DFT results

tetragonal Tb₅Au₂Sb (terbium gold antimonide) (space group No. 140) was studied in r2SCAN meta-GGA, where its imaginary part of the dielectric constant due to interband transitions at 3 eV equals 7.6 and its imaginary part of the dielectric constant due to interband transitions at 5 eV equals 7.5.
tetragonal TmCu₂Si₂ (thulium copper silicide) (space group No. 139) was studied in r2SCAN meta-GGA, where its imaginary part of the dielectric constant due to interband transitions at 3 eV equals 16 and its imaginary part of the dielectric constant due to interband transitions at 5 eV equals 9.9.
cubic Ti-Cr-Ru-Ga compound TiCrRuGa (space group No. 216) was studied in r2SCAN meta-GGA, where its imaginary part of the dielectric constant due to interband transitions at 0.5 eV equals 6.1, its imaginary part of the dielectric constant due to interband transitions at 0.75 eV equals 6.1, its imaginary part of the dielectric constant due to interband transitions at 1 eV equals 6.6, its imaginary part of the dielectric constant due to interband transitions at 1.25 eV equals 19, its imaginary part of the dielectric constant due to interband transitions at 1.5 eV equals 27 and its imaginary part of the dielectric constant due to interband transitions at 2 eV equals 28.
orthorhombic Ca-Au-Al compound Ca₂Au₄Al₃ (space group No. 64) was studied in r2SCAN meta-GGA, where its imaginary part of the dielectric constant due to interband transitions at 0.5 eV equals 112, its imaginary part of the dielectric constant due to interband transitions at 0.75 eV equals 75, its imaginary part of the dielectric constant due to interband transitions at 1 eV equals 49, its imaginary part of the dielectric constant due to interband transitions at 1.25 eV equals 35, its imaginary part of the dielectric constant due to interband transitions at 1.5 eV equals 27 and its imaginary part of the dielectric constant due to interband transitions at 2 eV equals 17.